compound; symmetry; case; method; remark; result
Al2BaSi2; Pnma, no. 62; relaxed using the r2SCAN functional, b the shortest axis and c the longest; PBEsol + Boltzmann transport with a constant mean free path; "the same calculation in r2SCAN missed its lab check; the mean Hall coefficient's sign depends on the scattering that is assumed; so anisotropic that a polycrystal's value can lie far from the mean"; "ordinary RH at 295 K (H ∥ a, low-field limit, negative if electron-like) 11.6 ×10⁻¹⁰ m³/C; ordinary RH at 295 K (H ∥ b, low-field limit, negative if electron-like) 35.3 ×10⁻¹⁰ m³/C; low-field ordinary Hall coeff. (295 K, B ∥ c, n-type negative) -7.74 ×10⁻¹⁰ m³/C; ordinary Hall coefficient R0 in the weak-field limit at 295 K, averaged over directions (negative for electron-like carriers) 13.1 ×10⁻¹⁰ m³/C"
Ni9Ti2Zr; R-3m, no. 166; crystal structure from r2SCAN; HSE06 + Boltzmann transport with a constant mean free path; "the same calculation in r2SCAN missed its lab check; the mean Hall coefficient's sign depends on the scattering that is assumed; so anisotropic that a polycrystal's value can lie far from the mean"; "ordinary RH at 295 K (H ∥ a, low-field limit, negative if electron-like) -10.6 ×10⁻¹⁰ m³/C; low-field ordinary Hall coeff. (295 K, B ∥ c, n-type negative) 15.7 ×10⁻¹⁰ m³/C; ordinary Hall coefficient R0 in the weak-field limit at 295 K, averaged over directions (negative for electron-like carriers) -1.85 ×10⁻¹⁰ m³/C"
BLiPt3; P-62m, no. 189; crystal structure from r2SCAN; r²SCAN + Boltzmann transport with a constant relaxation time; "this method missed its lab check on Hall coefficients for a constant mean free path; so anisotropic that a polycrystal's value can lie far from the mean"; "ordinary RH at 295 K (H ∥ a, low-field limit, negative if electron-like) 1.42 ×10⁻¹⁰ m³/C; low-field ordinary Hall coeff. (295 K, B ∥ c, n-type negative) -3.06 ×10⁻¹⁰ m³/C; ordinary Hall coefficient R0 in the weak-field limit at 295 K, averaged over directions (negative for electron-like carriers) -0.070 ×10⁻¹⁰ m³/C"
Hf2Au; I4/mmm; -; r²SCAN + Boltzmann transport with electron-phonon scattering; this method missed its lab check on Hall coefficients for a constant mean free path; "ordinary RH at 295 K (H ∥ a, low-field limit, negative if electron-like) 15.9 ×10⁻¹⁰ m³/C; low-field ordinary Hall coeff. (295 K, B ∥ c, n-type negative) 2.40 ×10⁻¹⁰ m³/C; ordinary Hall coefficient R0 in the weak-field limit at 295 K, averaged over directions (negative for electron-like carriers) 11.4 ×10⁻¹⁰ m³/C; phonon-limited Hall mobility at 295 K from direction-averaged transport coefficients 54 cm2/V·s"